DFT results

formula; space group; functional; relative coherence contribution to the lattice thermal conductivity at room temperature (r2SCAN+U) [%]; mean fractional phonon linewidth ⟨Γ/ω⟩ at room temperature from r²SCAN+U [%]
GaMoO3; #15; Boltzmann equation in r2SCAN+U; 2.62; 1.1
MgV4O10; #2; Boltzmann equation in r2SCAN+U; 4.87; 1.8